Simulation summary

LAK on r²SCAN geometries gives an O atom (bonded to 2 In, 1 Ga and 1 Zn; 3.60 Å from the defect) at an O vacancy (charge 0; the missing O was bonded to 3 In and 1 Zn; nearest metals Zn at 1.7 Å, In at 1.8 Å, In at 2.6 Å, In at 3.1 Å and In at 3.3 Å) in a-InGaZnO$_{4}$ (cooling rate 3 K/ps) (remark: such values missed their lab check; a learned potential made the glass) a ¹⁷O quadrupolar coupling constant C_Q of 1.44 MHz. HSE06 on r²SCAN geometries predicts that an O atom (bonded to 1 In and 2 Ga; 2.98 Å from the defect) at interstitial H (charge -1; as a hydroxyl; nearest metals Zn at 2.3 Å, Ga at 2.4 Å, Ga at 2.4 Å, In at 2.8 Å and In at 2.9 Å) in amorphous InGaZnO_x (In/Ga/Zn molar ratio 2/2/1) (remark: such values missed their lab check; a learned potential made the glass; it may ionize in a larger cell; metals trap two of the electrons, and in HSE06 such forms are almost never as stable as charge +1) has a ¹⁷O quadrupolar coupling constant C_Q of 5.67 MHz. HSE06 on r²SCAN geometries gives an O atom (bonded to 2 In and 1 Ga; 3.79 Å from the defect) at interstitial H (charge +1; as a hydroxyl; nearest metals Ga at 2.4 Å, In at 2.5 Å, Ga at 2.5 Å, In at 2.5 Å and In at 2.6 Å) in amorphous In-Ga mixed oxide with a molar In-to-Ga ratio of 3:1 (remark: such values missed their lab check; a learned potential made the glass; the structure isn't a minimum in HSE06) a ¹⁷O quadrupolar coupling constant C_Q of 5.92 MHz. HSE06 on r²SCAN geometries gives an O atom (bonded to 2 In and 2 Zn; 3.93 Å from the defect) at an O vacancy holding one H (charge -1; as H on metal; the missing O was bonded to 2 In and 1 Ga; nearest metals In at 1.9 Å, Ga at 2.1 Å, In at 2.3 Å, Zn at 2.7 Å and Zn at 3.2 Å) in amorphous InGaZnO_x (In/Ga/Zn molar ratio 2/1/1) (remark: such values missed their lab check; a learned potential made the glass; it may ionize in a larger cell; metals trap two of the electrons, and in HSE06 such forms are almost never as stable as charge +1) a ¹⁷O quadrupolar coupling constant C_Q of -4.03 MHz. r²SCAN predicts that an O atom (bonded to 2 Ga and 1 Zn; 3.41 Å from the defect) at an O vacancy (charge +2; the missing O was bonded to 2 Ga and 1 Zn; nearest metals Ga at 2.1 Å, Zn at 2.4 Å, Zn at 3.1 Å, Ga at 3.2 Å and Zn at 3.5 Å) in amorphous InGaZnO_x (In/Ga/Zn molar ratio 1/1/2) (remark: such values missed their lab check; a learned potential made the glass) has a ¹⁷O quadrupolar coupling constant C_Q of 5.60 MHz and an electric-field-gradient (EFG) asymmetry η of 0.31. r²SCAN predicts that an O atom (bonded to 2 In and 2 Zn; 2.37 Å from the defect) at an O vacancy holding one H (charge -1; as H on metal; the missing O was bonded to 4 In; nearest metals In at 2.2 Å, In at 2.4 Å, In at 2.5 Å, In at 2.6 Å and In at 2.6 Å) in amorphous In-Ga-Zn oxide (In:Ga:Zn = 10:1:1) (remark: such values missed their lab check; a learned potential made the glass; it may ionize in a larger cell; metals trap two of the electrons, and in HSE06 such forms are almost never as stable as charge +1) has a ¹⁷O quadrupolar coupling constant C_Q of 2.43 MHz and an electric-field-gradient (EFG) asymmetry η of 0.82. LAK on r²SCAN geometries gives an O atom (bonded to 1 In and 2 Ga at 1.92 to 2.08 Å) in amorphous In-Ga mixed oxide with a molar In-to-Ga ratio of 1:5 (defect-free, melt-quenched sample 2) (remark: such values missed their lab check; a learned potential made the glass) a ¹⁷O quadrupolar coupling constant C_Q of 5.71 MHz. LAK on r²SCAN geometries predicts that an O atom (bonded to 2 In and 1 Zn; to 2 In, 1 Ga and 1 Zn without the defect; 3.72 Å from the defect) at interstitial H (charge -1; as a hydroxyl; nearest metals In at 2.6 Å, In at 2.6 Å, Zn at 2.7 Å, Zn at 2.8 Å and Zn at 3.0 Å) in amorphous In-Ga-Zn oxide (In:Ga:Zn = 2:1:2) (remark: such values missed their lab check; a learned potential made the glass; it may ionize in a larger cell; metals trap two of the electrons, and in HSE06 such forms are almost never as stable as charge +1; includes a lasting rearrangement of the glass) has a ¹⁷O quadrupolar coupling constant C_Q of 4.48 MHz. LAK on r²SCAN geometries predicts that an O atom (bonded to 2 Ga and 1 Zn at 1.85 to 1.96 Å) in amorphous InGaZnO_x (In/Ga/Zn molar ratio 1/2/1) (defect-free, melt-quenched sample 1) (remark: such values missed their lab check; a learned potential made the glass) has a ¹⁷O quadrupolar coupling constant C_Q of 4.33 MHz. HSE06 on r²SCAN geometries gives an O atom (bonded to 3 In at 2.05 to 2.15 Å) in In$_{2}$O$_{3}$ in the amorphous state (defect-free, melt-quenched sample 4) (remark: such values missed their lab check; a learned potential made the glass) a ¹⁷O quadrupolar coupling constant C_Q of 4.02 MHz. r²SCAN predicts that an O atom (bonded to 1 In and 3 Zn at 1.94 to 2.13 Å) in amorphous InGaZnO_x (In/Ga/Zn molar ratio 2/1/3) (defect-free, melt-quenched sample 2) (remark: such values missed their lab check; a learned potential made the glass) has a ¹⁷O quadrupolar coupling constant C_Q of 1.72 MHz and an electric-field-gradient (EFG) asymmetry η of 0.56. HSE06 on r²SCAN geometries gives an O atom (bonded to 2 In and 1 Zn at 1.90 to 2.16 Å) in amorphous InGaZnO_x (In/Ga/Zn molar ratio 5/1/6) (defect-free, melt-quenched sample 2) (remark: such values missed their lab check; a learned potential made the glass) a ¹⁷O quadrupolar coupling constant C_Q of 3.51 MHz. r²SCAN gives an O atom (bonded to 1 In and 3 Ga; 2.67 Å from the defect) at interstitial H (charge +1; as a hydroxyl; nearest metals Ga at 2.4 Å, Ga at 2.5 Å, In at 2.5 Å, In at 2.6 Å and Ga at 3.1 Å) in amorphous In-Ga mixed oxide with a molar In-to-Ga ratio of 1:1 (remark: such values missed their lab check; a learned potential made the glass) a ¹⁷O quadrupolar coupling constant C_Q of 2.31 MHz and an electric-field-gradient (EFG) asymmetry η of 0.59. r²SCAN gives an O atom (bonded to 3 In and 1 Zn; 3.15 Å from the defect) at an O vacancy (charge +2; the missing O was bonded to 4 In; nearest metals In at 2.3 Å, In at 2.3 Å, In at 2.5 Å, In at 2.6 Å and Ga at 3.7 Å) in amorphous In-Ga-Zn oxide (In:Ga:Zn = 4:1:1) (remark: such values missed their lab check; a learned potential made the glass) a ¹⁷O quadrupolar coupling constant C_Q of 2.71 MHz and an electric-field-gradient (EFG) asymmetry η of 0.83. r²SCAN predicts that an O atom (bonded to 3 Zn; to 5 Zn without the defect; 3.90 Å from the defect) at interstitial H (charge +1; as a hydroxyl; nearest metals Zn at 2.3 Å, Zn at 2.4 Å, Zn at 2.5 Å, Zn at 2.7 Å and Zn at 3.0 Å) in amorphous Ga-Zn mixed oxide with a molar Ga-to-Zn ratio of 1:5 (remark: such values missed their lab check; a learned potential made the glass; the sign means little, as η is near 1) has a ¹⁷O quadrupolar coupling constant C_Q of 2.48 MHz and an electric-field-gradient (EFG) asymmetry η of 0.95. LAK on r²SCAN geometries gives an O atom (bonded to 4 In at 2.13 to 2.19 Å) in amorphous InGaZnO_x (In/Ga/Zn molar ratio 3/1/1) (defect-free, melt-quenched sample 1) (remark: such values missed their lab check; a learned potential made the glass) a ¹⁷O quadrupolar coupling constant C_Q of 2.27 MHz. LAK on r²SCAN geometries gives an O atom (neighbours Ga at 1.94 Å (which has 5 O), Zn at 1.96 Å (4 O), In at 2.21 Å (6 O), In at 2.25 Å (5 O); 2.45 Å from the defect) at an O vacancy (charge 0; the missing O was bonded to 3 In and 1 Zn; nearest metals In at 1.9 Å, In at 2.2 Å, Zn at 2.3 Å, In at 2.3 Å and Zn at 3.2 Å) in amorphous InGaZnO_x (In/Ga/Zn molar ratio 4/2/3) (remark: such values missed their lab check; a learned potential made the glass; it may ionize in a larger cell; the sign means little, as η is near 1) a ¹⁷O quadrupolar coupling constant C_Q of 2.48 MHz and an electric-field-gradient (EFG) asymmetry η of 0.94. HSE06 on r²SCAN geometries predicts that an O atom (bonded to 3 In and 1 Zn; 3.70 Å from the defect) at interstitial H (charge +1; as a hydroxyl; nearest metals In at 2.6 Å, In at 2.6 Å, In at 2.7 Å, In at 2.8 Å and In at 2.8 Å) in amorphous In-Zn mixed oxide with a molar In-to-Zn ratio of 1:1 (remark: such values missed their lab check; a learned potential made the glass; includes a lasting rearrangement of the glass) has a ¹⁷O quadrupolar coupling constant C_Q of 1.78 MHz. r²SCAN gives an O atom (bonded to 2 Ga and 1 Zn; 2.96 Å from the defect) at interstitial H (charge +1; as a hydroxyl; nearest metals Ga at 2.5 Å, Ga at 2.6 Å, In at 2.9 Å, In at 3.3 Å and Zn at 3.5 Å) in amorphous InGaZnO_x (In/Ga/Zn molar ratio 1/3/2) (remark: such values missed their lab check; a learned potential made the glass; the sign means little, as η is near 1) a ¹⁷O quadrupolar coupling constant C_Q of 4.90 MHz and an electric-field-gradient (EFG) asymmetry η of 0.92. HSE06 on r²SCAN geometries predicts that an O atom (bonded to 3 In; to 3 In and 1 Ga without the defect; 1.65 Å from the defect) at interstitial H (charge -1; as a hydroxyl; nearest metals Ga at 2.5 Å, Ga at 2.7 Å, In at 2.8 Å, In at 3.0 Å and Ga at 3.2 Å) in amorphous InGaZnO_x (In/Ga/Zn molar ratio 2/3/1) (remark: such values missed their lab check; a learned potential made the glass; it may ionize in a larger cell; metals trap two of the electrons, and in HSE06 such forms are almost never as stable as charge +1) has a ¹⁷O quadrupolar coupling constant C_Q of 2.91 MHz. LAK on r²SCAN geometries gives an O atom (bonded to 3 Ga; 3.75 Å from the defect) at an O vacancy (charge +2; the missing O was bonded to 2 Ga and 1 Zn; nearest metals Ga at 2.0 Å, Zn at 2.4 Å, Ga at 2.9 Å, Ga at 3.0 Å and Ga at 3.1 Å) in amorphous Ga-Zn mixed oxide with a molar Ga-to-Zn ratio of 5:1 (remark: such values missed their lab check; a learned potential made the glass; includes a lasting rearrangement of the glass) a ¹⁷O quadrupolar coupling constant C_Q of 5.43 MHz. r²SCAN with semicore states gives an O atom (bonded to 3 Ga at 1.86 to 1.92 Å) in Ga$_{2}$O$_{3}$ in the amorphous state (defect-free, melt-quenched sample 1) (remark: such values missed their lab check; a learned potential made the glass) a ¹⁷O quadrupolar coupling constant C_Q of 4.84 MHz. LAK on r²SCAN geometries gives an O atom (bonded to 3 Ga; 2.71 Å from the defect) at interstitial H (charge -1; as H on metal; nearest metals Zn at 1.6 Å, Ga at 1.8 Å, Ga at 2.7 Å, Ga at 3.4 Å and Ga at 3.4 Å) in amorphous InGaZnO_x (In/Ga/Zn molar ratio 1/4/1) (remark: such values missed their lab check; a learned potential made the glass; usually not the lowest form at this charge) a ¹⁷O quadrupolar coupling constant C_Q of 6.35 MHz. r²SCAN gives an O atom (bonded to 2 In and 1 Ga; 3.19 Å from the defect) at an O vacancy holding one H (charge -1; as H on metal; the missing O was bonded to 2 In and 1 Ga; nearest metals In at 1.4 Å, In at 1.9 Å, Ga at 2.2 Å, In at 3.4 Å and In at 3.4 Å) in amorphous In-Ga mixed oxide with a molar In-to-Ga ratio of 2:1 (remark: such values missed their lab check; a learned potential made the glass; metals trap two of the electrons, and in HSE06 such forms are almost never as stable as charge +1) a ¹⁷O quadrupolar coupling constant C_Q of 3.90 MHz and an electric-field-gradient (EFG) asymmetry η of 0.22. LAK on r²SCAN geometries predicts that an O atom (bonded to 2 Ga and 1 Zn; 2.52 Å from the defect) at interstitial H (charge +1; as a hydroxyl; nearest metals Ga at 2.4 Å, Zn at 2.5 Å, Zn at 2.6 Å, Ga at 2.8 Å and Zn at 3.1 Å) in amorphous Ga-Zn mixed oxide with a molar Ga-to-Zn ratio of 1:2 (remark: such values missed their lab check; a learned potential made the glass) has a ¹⁷O quadrupolar coupling constant C_Q of -4.22 MHz. LAK on r²SCAN geometries predicts that an O atom (bonded to 3 In and 1 Zn at 1.90 to 2.27 Å) in amorphous InGaZnO_x (In/Ga/Zn molar ratio 3/1/2) (defect-free, melt-quenched sample 6) (remark: such values missed their lab check; a learned potential made the glass; the sign means little, as η is near 1) has a ¹⁷O quadrupolar coupling constant C_Q of -1.44 MHz.